formula	symmetry	case	theory	result
Cs<sub>2</sub>IBr	#123	-	MS2	atomic volume 45.3 A^3/atom
LuRu2Si2	I4/mmm	-	PBEsol	average DOS within approximately ±0.2 eV of the Fermi level 0.517 states/eV per atom
hexagonal GeSb<sub>2</sub>Te<sub>4</sub>	-	(10-11) surface plane, 11.2 Å film	PBE	average nearest-neighbor distance 2.882 angstrom; geometric slab thickness excluding atomic radii 11.51 angstrom; shortest interatomic distance d<sub>min</sub> 2.724 angstrom
Ti<sub>4</sub>Pt<sub>4</sub>Si<sub>3</sub>Ge	#215	-	PBEsol	birefringence (n<sub>e</sub> − n<sub>o</sub>) 0.000
PtPdSi2	Cc	-	PBE	average DOS within approximately ±0.4 eV of the Fermi level 0.262 states/eV per atom
Cs<sub>2</sub>NF	-	(100) thin film, about 7 Å thick (on the ordered crystal's own axes), with Na for the outermost Cs	PBEsol	WF 1.22 eV
Al<sub>5</sub>InAs<sub>6</sub>	#8	-	PBEsol	avg. distance from As to its 4 NNs 2.489 angstrom
HfSi	#194	(11-20) surface plane, 3.7 Å film	PBEsol	WF 4.85 eV